Simulation summary

Q: What does rev-vdW-DF2 give for CH3 adsorbed on Ir(211) precovered with 1.6 (Cp) per nm² (1.82 nm² cell)?
A: The minimum adsorbate–surface C–Ir distance is 2.10 Å, the minimum adsorbate–surface H–Ir distance is 1.88 Å and the d_max(C-H) within the adsorbate is 1.19 Å.

Task: estimate the HSE result for O vacancy near the amorphous HfO2/amorphous Al2O3 interface (at a depth of 0.1 Å in amorphous Al2O3 from interface 1, with 1 Al and 2 Hf nearest neighbors) (remark: one site in one model).
Answer: M_tot (spin) for charge state +1 1 μ_B, minimum Hf–Hf distance across the vacancy (q = +1) 3.19 Å and Hirshfeld spin on the main spin-bearing atom, Al, q = +1 0.30 μ_B

Q: What does r²SCAN give for cleavage along a (10-10) plane decorated with H interstitials in hexagonal GaN [P63mc] (wurtzite (B4), planar density of H: 3.02 at./nm² (1 per 2 planar primitive cells), electrically neutral cell, cut through the 1.84 Å interlayer gap, termination: Ga and N on both sides, H on the relaxed post-cleavage surface) (remark: may be a surface state)?
A: The ionisation potential of the surface with H (vacuum level minus highest occupied level) is 4.39 eV.

Q: What does r2SCAN on HSE06 geometries give for Bi on Si's site next to interstitial N in diamond cubic Si [Fd-3m] (charge +1, spin 1/2, about Cs symmetry, nucleus: Si with 4 Si at 2.34 to 2.36 Å, 5.73 Å from the atom with the most spin, mean of 2 alike) (remark: sensitive to the k-mesh)?
A: The Voronoi atomic spin population ρ is 0.010 electrons.

Task: estimate the GGA-PBEsol result for the band of the up-and-down vibration of H bonded to three Ru (the lower in wavenumber of 2 such; one mode per cell) at the reacting site after the step SiH2* → SiH* + H* (earlier: SiH4 dissociates at its bond to H, then the fragment gives H to the face) on clean Ru(0001) (simulation cell of 1.0 nm²) (remark: such values missed their lab check in r2SCAN+rVV10; one H had left the Si atom beforehand, which the equation doesn't show; the product may have lower forms).
Answer: harmonic frequency 1155 cm^-1

Q: What does r²SCAN give for a pair made of an interstitial Li atom and Si substituting for Hf (Li_i–Si_Hf) in monoclinic HfO2 (lowest-energy configuration for each charge state) (remark: not checked against measurements)?
A: The relaxation volume for q = +1, E_F at the VBM is -4.3 Å^3, the V_rel (q = +1, E_F = CBM) is -3.5 Å^3, the rate of change of the formation energy with equibiaxial tensile strain in (001), charge +1, Fermi level at the top of the valence band is 241 meV/% and the first derivative of the defect formation energy with respect to tensile strain, [100] uniaxial stress, q = +1, Fermi level pinned at the top of the valence band is 87 meV/%.

Q: What does DD-RSH-CAM give for Rh substituting for Y (RhY) in YAG (Y3Al5O12) [Ia-3d]?
A: The emission linewidth at 300 K for electron capture by the 0 charge state is 0.83 eV.

Q: What does B2GP-PLYP-D3(BJ)//ωB97X-D3(BJ) give for electron-impact ion-pair formation from gas-phase VCl3(NiPr2) giving rearranged VCl2(NiPr2)⁺ and Cl⁻ (remark: not checked against measurements; spin-contaminated; a ground state's spin is unsure; an electronic state is unsure)?
A: The thermochemical threshold at 0 K is 7.60 eV.

Q: What does LAK on r2SCAN geometries give for an O atom (bonded to 4 In at 2.11 to 2.33 Å) in a-In-Zn-O (cation ratio In:Zn = 5:1) (pristine, quenched model 6) (remark: such values missed their lab check; a learned potential made the glass)?
A: The C_Q(¹⁷O) is 2.29 MHz.

Q: What does r2SCAN+rVV10 give for the removal of one surface atom as WO2Cl2(g) on initially bare monoclinic WO3(001), after replacing 0.9 O per nm² by 2 Cl each (1.08 nm² cell) (remark: not checked against measurements; an upper bound)?
A: The lowest removal energy found among the sites, with any ligands supplied by the surface is 4.14 eV.

Q: What does r2SCAN on r2SCAN+rVV10 geometries give for a surface Ti atom (bonded to 6 O; 1.5 Å below the adsorbate-free surface's top heavy atom) beside intact adsorbed HfI4 on hydroxylated anatase TiO2(001), with 4.7 terminal OH per nm² (coverage 0.78 per nm²) (remark: the real surface's full reconstruction is left out; less sure, as electrons probably drifted into a level that the hole pulls down)?
A: The q_Bader(Ti) with the core hole (hole charge included) is 2.08 e.

Task: estimate the DD-RSH-CAM result for Bi substituting for Mg (BiMg) in normal spinel MgAl2O4.
Answer: minimum stable charge state -1 e

Task: estimate the r2SCAN+rVV10 result for a C atom (in C6MoO5; bonded to O and Mo; C-O 1.15 Å, C-Mo 2.05 Å; one of 4 alike) of reacted Mo(CO)6 (split into C6MoO5 (on Si and Ti) and O (on Si and Ti)) on clean (001) face of TiSi2 in the C54 structure (adsorbed at a surface density of 0.64 × 10¹⁴ per cm²) (remark: the thin slab distorts; the surface is metastable, as it has a lower form; other products may be lower).
Answer: height h above the top non-H atom of the adsorbate-free slab 3.0 Å

Task: estimate the DD-PBE0 on HSE06 geometries result for a pair made of an interstitial Na atom and C substituting for O (Na_i–C_O) in alpha-quartz SiO2 (charge 0, spin 1/2, about C1 symmetry, nucleus: O with 2 Si at 1.61 to 1.62 Å, 2.79 Å from the atom with the most spin).
Answer: isotropic ¹⁷O hyperfine constant A_iso -5.11 MHz, anisotropic ¹⁷O hyperfine coupling constant b (A∥ = a + 2b) -4.54 MHz, ¹⁷O nuclear quadrupole coupling e²Qq/h -5.37 MHz and Voronoi atomic spin population ρ 0.025 electrons

Q: What does r²SCAN give for Br segregated at the Σ9 (114)[1-10] symmetric tilt grain boundary in bcc Mo (most stable solute configuration, Γ = 1/0.84 atoms/nm²)?
A: The r_min(Br–Mo) measured from the solute is 2.58 Å, the Bader charge of the bromine solute is -0.60 e and the Br solute Voronoi volume is 19.8 Å^3.

Task: estimate the r²SCAN result for an O atom (bonded to 1 In and 2 Ga; 2.45 Å from the defect) at an O vacancy (charge +2; the missing O was bonded to 1 In and 2 Ga; nearest metals Ga at 2.1 Å, Ga at 2.3 Å, In at 2.4 Å, Ga at 3.1 Å and Ga at 3.2 Å) in a-In-Ga-O (cation ratio In:Ga = 1:5) (remark: such values missed their lab check; a learned potential made the glass; includes a lasting rearrangement of the glass).
Answer: C_Q(¹⁷O) 6.21 MHz and asymmetry parameter η of the electric field gradient tensor 0.09

Q: What does HSE give for interstitial O near the interfaces of the HfO2/SiO2/Si(110) structure (1.6 Å into the amorphous HfO2 from interface 3, the second interface of SiO2 with HfO2, bonded to 2 Hf + 1 O at charge 0, bonded to 3 Hf at charge -2) (remark: one site in one model; shallow levels aren't counted; the defect moves or rebonds away from this site)?
A: The single stable charge state over the full range of E_F in the Si gap is -2 e.

Q: What does HSE give for Tc substituting for Al (TcAl) in alpha-Al2O3 [R-3c] (charge state 0, total spin 1, approximate point group C1)?
A: The N↑ − N↓ summed over all Al atoms is 0.03 electrons, the N↑ − N↓ summed over all O atoms is 0.33 electrons and the N↑ − N↓ summed over all Tc atoms is 1.64 electrons.

Q: What does r²SCAN give for F trapped at a vacancy of N in Ti2AlN [P63/mmc] (remark: not checked against measurements)?
A: The log₁₀(N_vac/N_host) for a trapped F fraction of 0.5 at T = 100 °C is -15.4, the log₁₀(N_vac/N_host) for a trapped F fraction of 0.5 at T = 400 °C is -8.7 and the log₁₀(N_vac/N_host) for a trapped F fraction of 0.5 at T = 800 °C is -5.6.

Task: estimate the r2SCAN molecular dynamics result for the recoil ejection of AlF from the surface of initially clean Al(110) surface with F at a coverage of 6.7 × 10¹⁴ cm⁻² (kick along the outward normal to the group AlF as a whole with ligands that it shared with its neighbours, which has 7 Al-Al and 1 F-Al bonds to the surface and whose Al lies 3.85 Å below the highest atom, 0.90 nm² cell at 0 K) (remark: this method missed its lab check on differences between elements' cohesive energies; it passes close to another atom; the threshold for a recoil of one of its atoms alone could be quite different).
Answer: min. recoil energy required for ejection 4.36 eV and ratio of the recoil energy threshold to the removal energy with atoms held fixed 1.05

Q: What does PBEsol (partly with r2SCAN force constants) + T-matrix and Boltzmann transport give for an interstitial P atom (P_i) in Ge (charge state -1, free-carrier scattering neglected, defect concentration 1 × 10²⁰ cm⁻³, T = 300 K, RTA) (remark: the same calculation in r2SCAN missed its lab check on dopants that give free carriers; rough, as its electronic state depends on the k-points; the host's gap nearly or wholly closes in this functional; rough, as an atom is too loosely held to be harmonic; sensitive to a small gap between the defect's levels)?
A: The ν at 50% cumulative κ_L is 0.89 THz and the phonon mean-free-path threshold below which 50% of heat conduction occurs is 240 nm.

Task: estimate the HSE result for Fe substituting for In (FeIn) in cubic InAl3As4 [P-43m] (ordered phase of the alloy) (remark: less sure for a partly filled d or f shell; this method missed its lab check).
Answer: acceptor ionization energy (0/−) 0.69 eV and transition level ε(0/−) measured down from the CBM 1.46 eV

Task: estimate the rev-vdW-DF2 result for O* + NH3* → OH* + NH2* on Al-terminated Ni2Al3(10-11) (remark: not checked against measurements).
Answer: ΔE_r (each adsorbed species calculated separately) -0.18 eV

Q: What does r2SCAN+rVV10 give for a free-standing 5-cation-layer (10-10) slab of hexagonal P-3m1 La2O3 (orientation given in the axes of a 3.9 × 3.9 × 6.1 Å cell, both faces clean) (remark: not checked against measurements)?
A: The mean metal–ligand bond distance ⟨d⟩ in metal layer 1 numbered from the termination with the higher vacuum level is 2.382 Å, the mean metal–ligand bond distance ⟨d⟩ in metal layer 2 numbered from the termination with the higher vacuum level is 2.448 Å, the mean metal–ligand bond distance ⟨d⟩ in metal layer 3 numbered from the termination with the higher vacuum level is 2.440 Å, the mean metal–ligand bond distance ⟨d⟩ in metal layer 4 numbered from the termination with the higher vacuum level is 2.447 Å and the mean metal–ligand bond distance ⟨d⟩ in metal layer 5 numbered from the termination with the higher vacuum level is 2.383 Å.

Task: estimate the r2SCAN on HSE06 geometries result for a pair made of a vacancy on the Ge sublattice and Si substituting for Ge (VGe–SiGe) in argutite (GeO2) (charge -2, spin 1, about C1 symmetry, nucleus: Ge with 6 O at 1.85 to 1.91 Å, 1.91 Å from the atom with the most spin) (remark: the isotropic part lacks core polarization).
Answer: isotropic component of the germanium-73 hyperfine tensor 5.69 MHz and ⁷³Ge axial hyperfine parameter b (defined by A∥ = a + 2b) -0.13 MHz

Q: What does r2SCAN+rVV10 give for Hf0.5Zr0.5O2, polar orthorhombic phase (Pca21) (film orientation (011), -1% biaxial strain, single quasi-random Hf16Zr16O64 supercell, lowest unconstrained path located for switching 32 formula units) (remark: not checked against measurements)?
A: The polarization switching barrier is 34.6 meV per formula unit.

Q: What does r²SCAN give for an O atom (bonded to 2 Ga and 2 Zn; 2.93 Å from the defect) at an O vacancy holding two H (charge 0; as two H on metals; the missing O was bonded to 2 Ga and 1 Zn; nearest metals Zn at 1.7 Å, Ga at 2.3 Å, Ga at 2.3 Å, Zn at 3.4 Å and Ga at 3.4 Å) in a-Ga-Zn-O (cation ratio Ga:Zn = 1:2) (remark: not checked against measurements; a learned potential made the glass; with the core hole its sign may differ)?
A: The initial-state O 1s core-level shift (CLS) from the mean O binding energy in the defect-free film is 1.07 eV and the O 1s BE shift (initial state only, same atom, defective minus pristine) is 0.26 eV.

Task: estimate the PBE0-D3(BJ)//ωB97X-D3(BJ) result for the gas-phase dissociative ionization e⁻ + TeMe(NHtBu) → Te(NHtBu) + CH3⁺ + 2 e⁻ (remark: not checked against measurements).
Answer: thermochemical threshold at 0 K 12.10 eV

Task: estimate the r²SCAN result for Si substituting for P at the P core of a 30° Shockley partial in cubic InP [F-43m] (Burgers vector 1/6⟨112⟩, line along ⟨110⟩, glide plane (111), core structure: glide set, with its core atoms paired along the line, one defect per 16.7 Å of line).
Answer: nearest-neighbor distance of Si in bulk, q = -1 2.53 Å and net charge on the silicon atom from Löwdin population analysis, for the bulk defect with total charge -1 -0.29 e

Task: estimate the GGA-PBEsol result for Sn-doped tetragonal Hf0.5Zr0.5O2 (P42/nmc) with 6.25% of the cation sites substituted (epitaxial constraint: polar phase (111), biaxial strain +2%, orientation of lowest energy for this phase, 1 SQS, Hf15Zr15Sn2O64) (remark: the same calculation in r2SCAN+rVV10 missed its lab check; the tetragonal cell is distorted, and is tetragonal only on average).
Answer: average clamped static dielectric constant 42.6, out-of-plane static permittivity at fixed strain, fourfold axis about 55° from the film normal 28.4, smallest principal static relative permittivity, strain-clamped 18.8, intermediate principal static dielectric constant at constant strain 34.3 and largest eigenvalue of the static dielectric tensor at fixed strain 74.8

Task: estimate the HSE06 on r2SCAN geometries result for an O atom (bonded to 1 In and 2 Zn; 2.15 Å from the defect) at interstitial H (charge +1; as a hydroxyl; nearest metals Zn at 2.5 Å, In at 2.7 Å, Zn at 3.0 Å, Zn at 3.1 Å and Ga at 3.4 Å) in low-density amorphous InGaZnO4 (5.24 g/cm³) (remark: such values missed their lab check; a learned potential made the glass; includes a lasting rearrangement of the glass; the sign means little, as η is near 1).
Answer: C_Q(¹⁷O) -2.59 MHz

Task: estimate the r²SCAN result for Li diffusion via vacancies in hexagonal V2AlC [P63/mmc] (on the Al sublattice, in a pair with one Al vacancy) (remark: not checked against measurements).
Answer: E_b(solute–vacancy), with E_b > 0 for attraction -0.12 eV